Calculations on C16H20INO2 (P-1, no. 2) with HSE06 yield a calculated band gap of 2.4 eV.